At the r²SCAN level, Sc2Zr3Hg4B8 (space group P-3m1) shows a volume of 13.8 Å³/atom.

At the r²SCAN level, NdCu₂O₄ (space group C2/c) shows a volume of 11.6 Å³/atom.

At the r2SCAN+rVV10 level, CsMo₂₀Sb₈P₁₆ (space group P6̄m2) shows a volume of 19.1 Å³/atom.

At the r²SCAN level, Sc₆Ni₁₅Si₇ (space group R3̄m) shows a volume of 13.0 Å³/atom.

At the r²SCAN level, Y₅Ge₄Te (space group Pmmn) shows a volume of 24.1 Å³/atom.

According to r²SCAN, Si5P3H (space group R3m) has a volume of 20.6 Å³/atom.

According to r²SCAN, Ca₂PaRu₂ (space group I4/mmm) has a volume of 24.1 Å³/atom.

At the r2SCAN+rVV10 level, MgHg₄SeS₄ (space group P1) shows a volume of 25.6 Å³/atom.

According to r²SCAN, La7Sc8ThO24 (space group P-1) has a volume of 13.3 Å³/atom.

At the r2SCAN+rVV10 level, Hg₄Cd₃₀Te (space group P3) shows a volume of 22.6 Å³/atom.

According to r2SCAN+U, FeZrF6 (space group Immm) has a volume of 16.9 Å³/atom.

According to r²SCAN, Li₁₂Mg₃Hf₂Zr₇N₁₈ (space group C2/m) has a volume of 10.4 Å³/atom.